DFT results

* tetragonal PbMgS₂ (P4/mmm): DFT (PBEsol) lattice constant a 3.979 Å, lattice constant c 5.614 Å, density 5.524 g/cm³, mean distance to the nearest neighbour 2.807 Å
* TaNbCN (Pm), -3% uniaxial strain along [100]: r2SCAN meta-GGA lattice constant a 5.535 Å, lattice constant b 3.297 Å, lattice constant c 5.905 Å, density 9.244 g/cm³, mean distance to the nearest neighbour 2.036 Å, shortest distance from N to its first shell of neighbours 2.026 Å
* hexagonal Ta₃Al₃N₈ (P6̄), at 15 GPa: DFT-LDA lattice constant a 7.928 Å, lattice constant c 3.190 Å, density 7.038 g/cm³, mean distance to the nearest neighbour 1.825 Å, mean distance from the Ta site to its 4 nearest neighbours 1.889 Å
* tetragonal In₂CdSe₄ (I4̄2m), -1.2% biaxial strain in the (001) plane: DFT (PBEsol) lattice constant a 5.702 Å, lattice constant c 11.93 Å, density 5.633 g/cm³, mean distance to the nearest neighbour 2.608 Å, shortest distance from In to its first shell of neighbours 2.602 Å, longest distance from In to its first shell of neighbours 2.602 Å; vs lab value: unstrained In2CdSe4 (P-42m): density = 5.54 g/cm³ (direct experimental density, not x-ray)